Calculated properties

bixbyite indium sesquioxide (space group #206), Zn_In–Zr_In pair, charge +1, spin 1/2, on the In site with 6 O at a mean 2.19 Å and the In site with 6 O at a mean 2.19 Å, about C1 symmetry, nucleus: In with 6 O at 2.12 to 2.26 Å, 2.26 Å from the atom with the most spin | DFT-HSE06 (remark: the isotropic part lacks core polarization) | principal ¹¹⁵In hyperfine coupling constant of smallest magnitude: -57.6 MHz | intermediate-magnitude principal value of the ¹¹⁵In hyperfine tensor: -59.9 MHz | A(¹¹⁵In) principal value (largest in magnitude): -65.7 MHz